- Cu(111) (clean surface), O atom (in OH; bonded to H, and to 2 Cu of the surface) of reacted H2O2 (split into 2 × OH (on Cu)), coverage 1.14 per nm²: r2SCAN on r2SCAN+rVV10 geometries (remark: other products may be lower) Bader charge on O in the ground state -1.19 e, net Bader charge of the core-ionized oxygen atom, core-hole charge included -0.82 e, ΔN_Bader of the adsorbate (core-hole state minus ground state, overestimates charge transfer) 0.48
- short-circuited V(001)/BaTiO₃(001)/V(001) capacitor with a tetragonal P4mm film, 16 cation planes thick, ending in TiO2 below and BaO above, bcc V strained to fit the film, abrupt single-domain model, polarized away from the top interface: LDA on r2SCAN+rVV10 geometries (remark: not checked against measurements; the electrode is strained by up to 5.9%; carriers spilled into the film in r2SCAN+rVV10, so barriers and fields reflect a pinned band edge, not the interface) out-of-plane electric field E_film (negative if opposed to the polarization P) 1.2 MV/cm
- cubic rocksalt (B1) GaN with magnesium and niobium substituting 25% and 12.5% of the cations, respectively, stress-free, one quasi-random Ga30Mg12Nb6N48 cell: r2SCAN+rVV10 volume per cation site 19.60 Å3
- Ir(111) (clean surface), surface Ir atom (bonded to 9 Ir, and to N of the adsorbate; 0.3 Å above the adsorbate-free surface's top heavy atom; one of 3 alike) beside intact adsorbed ZrCp(NMe2)3, coverage 0.98 per nm²: r2SCAN on r2SCAN+rVV10 geometries (remark: at best metastable, as a reacted form is lower) Bader charge on Ir in the ground state -0.02 e, net Bader charge of the core-ionized iridium atom, core-hole charge included -0.15 e
- hydrogen interstitial in low-density a-InGaZnO₄ with a density of 5.24 g cm⁻³, 168-atom sample no. 3: r2SCAN (remark: a learned potential made the glass; the activation energy is too high, to judge by measurements) macroscopic migration barrier, highest saddle on the easiest long-range path minus deepest-site energy, q = +1 1.08 eV
- zinc blende GaN with Zn on 6.25% of the cation sites and compensating vacancies on 2.08% of the N sites, stress-free, one quasi-random Ga45Zn3N47 cell: LDA (remark: the same calculation in HSE06 missed its lab check) calculated energy gap (counting any defect levels) 0.8 eV
- V in Im-3m, coherent twin boundary on (112), after sliding sideways from the ideal structure, under 2% compressive biaxial strain in the plane: PBEsol on r2SCAN geometries (remark: not checked against measurements) fault energy per unit area 272 mJ/m²
- anatase-based superlattice with TiO₂ and SiO₂ layers parallel to the (001) plane, 3 and 1 cation planes in turn, stress-free, space group C2: r2SCAN+rVV10 (remark: not checked against measurements) fractional contribution of oxygen to the valence band edge 0.90, fractional contribution of titanium to the valence band edge 0.10, proportion of the conduction band edge derived from titanium states 0.98
- free pair of neutral strontium and technetium atoms, lowest electronic state found: scalar-relativistic r2SCAN HOMO level at 0.7 Å separation -3.78 eV, HOMO level at 0.8 Å separation -4.30 eV, HOMO level at 0.9 Å separation -5.00 eV, HOMO level at 1 Å separation -5.66 eV, HOMO level at 1.1 Å separation -5.09 eV, HOMO level at 1.2 Å separation -4.75 eV
- wurtzite AlN in P63mc, B on Al's site next to interstitial N, charge -1, atom: Al with 5 N at 1.85 to 2.16 Å, 2.2 Å from the defect: HSE06 ΔSCF on r2SCAN geometries (remark: such values missed their lab check, which had only other elements) Al 2p core-electron binding energy shift (ΔCEBE) relative to the pristine lattice -0.63 eV
- clean (101) face of TiO₂ in the anatase structure, surface O atom (bonded to 2 Ti, and to Mo of the adsorbate; 0.1 Å above the adsorbate-free surface's top heavy atom) beside the adsorbed product of the step MoO2Cl* → MoO2* + Cl* (earlier: MoO2Cl2 dissociates at its bond to Cl), coverage 0.86 per nm²: r2SCAN on r2SCAN+rVV10 geometries (remark: the product may have lower forms) Bader charge on O in the ground state -1.14 e, net Bader charge of the core-ionized oxygen atom, core-hole charge included -0.74 e
- monoclinic (P21/c) ZrO2 with Y on 12.5% of the cation sites and compensating vacancies on 3.12% of the O sites, stress-free, one quasi-random Zr28Y4O62 cell: PBEsol (remark: not checked against measurements; a more distorted form of the stress-free polar phase is lower) ΔE vs. Pca2_1 -43.0 meV per formula unit
- the gas-phase dissociative electron attachment e⁻ + AlFBr → AlBr + F⁻: B2GP-PLYP-D3(BJ)//ωB97X-D3(BJ) (remark: not checked against measurements) thermochemical onset at 0 K 1.30 eV
- HF-treated amorphous Al₂O₃ (bare before treatment, 14.4 HF/nm² adsorbed), 1.11 nm² cell: r2SCAN+rVV10 (remark: a rebuilt layer, which a real surface needn't reach; one patch of a glass that a learned potential made; the slab may be too thin) Bader charge before modification (mean), lifted surface O bonded to 2 added H -1.71 e, average Bader charge after modification on lifted surface O bonded to 2 added H -1.29 e, average length on the unmodified surface of the back bonds to Al that stay intact, for surface O later lifted and bonded to 2 added H 1.703 angstrom, mean bond length after surface treatment for the retained back bonds to aluminum of a lifted surface oxygen atom binding 2 added H 1.948 angstrom
- Cl-covered Si(001)-2×1, strained by −1.5% in its plane, reaction GeH4(g) + Cl* → H* + GeH3Cl(g) (exchange with a surface group; the two bonds swap partners) at a surface Si atom, 2.29 nm² cell: transition-state theory on r2SCAN+rVV10 (remark: not checked against measurements) log10(rate/s⁻¹) per free site from the gas at 1 Torr, 400 °C -9.2, log10(rate/s⁻¹) per free site from the gas at 1 Torr, 600 °C -6.3, log10(rate/s⁻¹) per free site from the gas at 1 Torr, 800 °C -4.5, log10(rate/s⁻¹) per free site from the gas at 1 Torr, 1000 °C -3.2
- the (30-35) twin boundary in WC-type TaN: r2SCAN + Landauer transport (remark: this method missed its lab check on pure metals' clean boundaries; a lower structure may exist; sensitive to the cell, as the crystal has few channels; may not be converged) area-specific resistance 117 fΩ m², average electron reflection coefficient 76.3 %, Landauer G/A 0.006545 ×10¹⁵ S/m²
- HfF₄(100) plus one HfF₄ unit, reaction Hf* + 4 F* + HCl(g) → HfF3Cl(g) + HF(g) at the added Hf atom (originally bonded to 6 F), 1.52 nm² cell: r2SCAN+rVV10 (remark: this method missed its lab check on which materials etch) total reaction energy per atom removed 2.30 eV
- the reaction Rh(Me-amd)* + H* → Rh* + HMe-amd* on Si-terminated MnP-type RhSi(011) (axes b < a < c), HMe-amd: N,N'-dimethylacetamidine, Me-amd: N,N'-dimethylacetamidinate: rev-vdW-DF2 (remark: this method puts whole depositions too far uphill) ΔE_rxn (species adsorbed separately) 0.44 eV
- a-In–Ga–Zn–O with cation ratio In:Ga:Zn = 5:1:6, O atom (neighbours Zn at 1.94 Å (which has 3 O), In at 2.09 Å (6 O), In at 2.16 Å (6 O); 3.1 Å from the defect) at an O vacancy (charge 0; the missing O was bonded to 1 In, 1 Ga and 1 Zn; nearest metals Zn at 1.5 Å, Ga at 1.7 Å, In at 2.7 Å, Zn at 3.2 Å and Zn at 3.4 Å): LAK on r2SCAN geometries (remark: such values missed their lab check; a learned potential made the glass; it may ionize in a larger cell) ¹⁷O QCC (C_Q) 3.67 MHz, quadrupole asymmetry parameter η 0.51
- As DB (AsGaIn back-bonded) near Al₂O₃/In₀.₅Ga₀.₅As(001) with As termination, 1.4 Å into the In0.5Ga0.5As from interface 2, the lower As-terminated (001) face of In0.5Ga0.5As against Al2O3, total charge 0, reaction: As-H → bare As + H in a nearby bond: RPBE (remark: one path at one site in one model; the bonds that change differ from those named; not checked against measurements) reverse barrier 1.23 eV
- third transition state in the aqueous cleavage of the Si-O bond of SiF3-OH by OH⁻, 3 further explicit waters, etchant at 1 mol/L, associative path; at this point: 2 H transfers: B3LYP-D4/C-PCM interatomic distance r(Si-O) for the bond to the departing group 1.846 angstrom, modulus of the imaginary frequency ω_i 1200 1/cm
- F_i in a-Ga-Zn-O (Ga:Zn = 2:1), at a site where it rests at charge -1 as a fluoride ion, with F bonded to Ga at 1.83 Å, Zn at 2.28 Å, Fermi level at the conduction band minimum, against ½F2: r2SCAN (remark: a learned potential made the glass; not checked against measurements; one site in one model) formation energy of the defect in the -1 charge state -3.64 eV
- B2 RuGa in #221, r2SCAN structure: PBEsol + Boltzmann transport with a constant relaxation time (remark: the same calculation in r2SCAN missed its lab check on Hall coefficients for a constant mean free path) 295 K ordinary Hall coeff. (low field, − for electrons, + for holes) 1.26 ×10⁻¹⁰ m³/C
- P2_ad → 2 P_ad step on the Si-terminated PtSi(011) slab (bulk cell with b < a < c): r2SCAN+rVV10//rev-vdW-DF2 (remark: not checked against measurements) ΔE_rxn (species adsorbed separately) 0.80 eV
- clean TiN(100) vs. amorphous Si₃N₄ (4.3 NH₂/nm², 4.3 NH/nm²), initial uptake of tricarbonyl(2,3-dimethylbutadiene)ruthenium after the inhibitor trimethoxy(propyl)silane (100 Pa; a full layer wherever it stays), precursor at 10 Pa: transition-state theory on optB88-vdW//r2SCAN+rVV10 (no better than guessing on published processes) (remark: r2SCAN+rVV10 missed its lab check on sticking probabilities; first steps on ideal surfaces, not a film's selectivity; one patch of a glass that a learned potential made; the limits are for a further step that takes 1 s or no time; the slab has a lower form; this approach missed its lab check on selectivity) lower end of the estimated range of log10 of the TiN(100) versus Si₃N₄ uptake-rate ratio at 150 °C -7.1, upper limit of lg(R_TiN(100)/R_Si₃N₄) at T = 150 °C -2.1
- La/Ta co-substituted Pca2₁ HfO₂ (La on 3.12% of cation sites, Ta on 3.12% of cation sites), stress-free, one quasi-random Hf30LaTaO64 cell, uniform polarization reversal with the polar and spacer layers swapping roles: PBEsol (remark: the same calculation in r2SCAN+rVV10 missed its lab check; another path to the same state is lower; real films switch at far lower fields) forward-switching intrinsic E_c, from the steepest gradient of the energy–polarization path 14.1 MV/cm, backward-switching intrinsic E_c, from the steepest gradient of the energy–polarization path 15.1 MV/cm
- H_i in a-In-Ga-Zn-O (In:Ga:Zn = 1:4:1), 174-atom sample no. 2: HISS + transition-state theory with r2SCAN prefactors (remark: a learned potential made the glass; the activation energy is too high, to judge by measurements) log10 D (cm²/s) at 100 °C, q = +1 -22.3, log10 D (cm²/s) at 200 °C, q = +1 -18.0, log10 D (cm²/s) at 300 °C, q = +1 -15.2, log10 D (cm²/s) at 400 °C, q = +1 -13.2
- 4H-SiC in #186, titanium-on-carbon substitution, on the 2b site with 4 Si neighbours at a mean 1.88 Å: r2SCAN (remark: the spin is unsure) number of unpaired electrons in the +3 charge state 1, number of unpaired electrons in the +2 charge state 0.0, number of unpaired electrons in the +1 charge state 1, number of unpaired electrons in the -1 charge state 1, Ti site-projected magnetic moment inside the PAW augmentation sphere, defect charge +3 0.47 μ_B, Ti site-projected magnetic moment inside the PAW augmentation sphere, defect charge +1 0.60 μ_B
- CH2 adsorbed on Al-terminated Al3Ti(110): optB88-vdW//rev-vdW-DF2 (remark: the same calculation in rev-vdW-DF2 missed its lab check) E_f (vs. CH₄(g), H₂(g)) 0.77 eV
- InSb in #216, B_In at the ISF on the (111) plane, charge 0: HSE06 on r2SCAN geometries (VASP) (remark: not checked against measurements; the reference site may not be converged) ΔE_seg (site adjacent to the fault plane, nearest position, negative = segregation favored) 0.035 eV, minimum segregation energy among sites near the fault, negative if attractive 0.001 eV
- an O vacancy near the interface of amorphous HfO2 on amorphous In2O3, 1.6 Å into the amorphous In2O3 from interface 2, total charge 0, reaction: the O vacancy + H2 → 2 H on its cations: HSE06 + transition-state theory with a kT/h prefactor (remark: one path at one site in one model; may include a change elsewhere in the stack; not checked against measurements) decadic logarithm of the ZPVE-corrected rate constant of the reverse reaction in s⁻¹ at 125 °C 3.1, decadic logarithm of the ZPVE-corrected rate constant of the reverse reaction in s⁻¹ at 400 °C 7.3
- gas-phase reaction Zr(CH2SiMe3)Cl3 → ZrCl3 + CH2SiMe3: a collision-limit estimate on r2SCAN-D4//PBE0-D3(BJ) (remark: not checked against measurements) upper bound on log10(k∞/s⁻¹) at 200 °C -12.5, upper bound on log10(k∞/s⁻¹) at 300 °C -6.9, upper bound on log10(k∞/s⁻¹) at 400 °C -2.9